First-principles data

Formula	Space group	System	Method	Remark	Result	measured
HgZn₂S₂Te	Imm2, #44	-	r²SCAN	-	formation energy from the elements -0.59 eV/atom	-
KGeO₆I	P312, #149	-	optB88-vdW	-	formation energy from the elements -1.04 eV/atom	-
Sc5AuS8	F-43m	-	PET-OMAD-S+D3(BJ) (machine-learned potential)	without LO-TO splitting	maximum zone-center phonon frequency (no LO-TO splitting) 400 cm^-1	-
KVF₂Cl₂	P4/mmm, #123	-	PET-OMat-S (machine-learned potential)	without LO-TO splitting	maximum zone-center phonon frequency (no LO-TO splitting) 462 cm^-1	-
Hf4AgZnN2	P-6m2	-	PBEsol	-	volume per atom 15.5 A^3/atom	-
Mg6S5Se	C2/m	-	PET-OMAD-S (machine-learned potential)	-	B_0 67 GPa	-
zinc blende beryllium selenide	F4̄3m, #216	-	LDA	-	calculated direct band gap 4.405 eV	smallest direct gap 5.5 eV (zincblende, direct gap at zone centre)
RbKIn₂PbSn	Imm2, #44	-	MACE-MPA-0 (machine-learned potential)	-	formation energy from the elements -0.21 eV/atom	-
NbW₂MoSi₈	Cmmm, #65	-	PBEsol	without LO-TO splitting	maximum zone-center phonon frequency (no LO-TO splitting) 427 cm^-1	-
Ba₂RhPd	R3m, #160	+0.75% uniaxial strain parallel to [11̄00]	PBEsol	-	lowest optical phonon frequency at Γ (imaginary shown as negative) 50.04 cm^-1	-
Cd₃Zn₂STe₄	Cm, #8	-	r2SCAN+SOC	-	hole conductivity effective mass (directional harmonic mean) 0.202 m_e	-
Y₂AgCu	P4/mmm, #123	-	PBEsol	-	intrinsic resistivity at 300 K 19.2 μΩ·cm	-
Zr₃MoCu₂	P4/mmm, #123	-	mBEEF	doubtful: it includes the strain energy of another functional's geometry	formation energy from the elements -0.13 eV/atom	-
TaWRu4Ir2	C2/m	-	PBEsol	-	density of states N(E) averaged over approximately E_F ± 0.2 eV 0.794 states/eV per atom; G_H 184.7 GPa; E_Hill 469.2 GPa; Poisson's ratio from the Hill-averaged bulk and shear moduli 0.270; longitudinal wave velocity of the polycrystalline aggregate 5.902 km/s; transverse elastic wave velocity in the polycrystal 3.311 km/s	-
HfPd	P4/nmm	-	MACE-MPA-0 (machine-learned potential)	-	volume per atom 18.2 A^3/atom	-
Nb₂TaIr	P4₂/mmc, #131	-	r²SCAN	-	intrinsic resistivity at 300 K 24.5 μΩ·cm	-
Mg₄InGaBi₂N₈	Pm, #6	-	PBEsol	-	hole conductivity effective mass (directional harmonic mean) 1.296 m_e; G_H 56.12 GPa; E_Hill 145.7 GPa; Poisson's ratio from the Hill-averaged bulk and shear moduli 0.298; longitudinal wave velocity of the polycrystalline aggregate 5.707 km/s	-
Ag₃Zn₂Al	Cmmm, #65	-	HSE06	-	B_0 97 GPa	-
Al6As5Sb	P3m1	+1.5% biaxial strain in the (0001) plane	GFN1-xTB (tight binding)	-	volume per atom 22.7 A^3/atom	-
AuSiAs	R3m, #160	-	PBEsol	-	calculated VBM–CBM gap 0.46 eV	-
Ca2ScWO6	C2/m	-	HSE06	-	volume per atom 12.1 A^3/atom	-
Ga₃AlAsSb₃	Cm, #8	-	r²SCAN	-	lowest optical phonon frequency at Γ (imaginary shown as negative) 50.99 cm^-1	-
Cs₃RbMg₄Bi₄	I4mm, #107	-	PBEsol	-	longitudinal wave velocity of the polycrystalline aggregate 2.461 km/s; transverse elastic wave velocity in the polycrystal 1.438 km/s; θ_D from elastic constants 142.6 K	-
Cs₂TlCl₃	Immm, #71	under biaxial strain of +1.5% in the (001) plane, other dimensions fixed	PET-OMAD-S+D3(BJ) (machine-learned potential)	without LO-TO splitting	maximum zone-center phonon frequency (no LO-TO splitting) 131 cm^-1	-
RbVCl₃	P6₃/mmc, #194	-	PBE0	not the ground state	net magnetization 0.60 μ_B/atom	-
SrZnO2	P3121	-	vdW-DF-cx	-	hole conductivity effective mass (directional harmonic mean) 3.209 m_e; G_H 25.62 GPa; E_Hill 71.15 GPa; second-order elastic constant C11 147.8 GPa; second-order elastic constant C12 107.1 GPa	-
NiSn	P6₃/mmc, #194	-1.5% uniaxial strain parallel to [0001]	PBEsol+DMFT	-	largest screened d-shell local moment in the paramagnetic phase 0.041 μB; largest equal-time local magnetic moment of any d shell 0.970 μB; QP mass enhancement 1.198	-
SnPb₃Ge₄	P3m1, #156	-	PBEsol	without LO-TO splitting	maximum zone-center phonon frequency (no LO-TO splitting) 238 cm^-1	-
Nb₆CN₂	P3̄1m, #162	-	r²SCAN	-	ρ_ab (phonon-limited, 300 K) 28.30 μΩ·cm; ρ_c (phonon-limited, 300 K) 22.74 μΩ·cm; dimensionless electron–phonon coupling λ_el-ph 0.346; electronic mean free path ℓ at 300 K 7.060 nm	-
In₂Sb₂S₃Se₃	R3m, #160	-1% isotropic strain within the (0001) plane	HSE06+D3(BJ)	-	calculated VBM–CBM gap 1.24 eV	-
LaMnFeGe₂	I4̄m2, #119	-	MS1	-	net magnetization 1.19 μ_B/atom	-
ordered Mg₀.₂₅Zn₀.₇₅Cl₂	C2, #5	-	r²SCAN	-	hole conductivity effective mass (directional harmonic mean) 1.427 m_e; G_H 5.76 GPa; E_Hill 14.20 GPa; largest normal-mode wavenumber at the simulation cell's Brillouin-zone center 367.9 cm^-1; Poisson's ratio from the Hill-averaged bulk and shear moduli 0.232; longitudinal wave velocity of the polycrystalline aggregate 2.507 km/s	-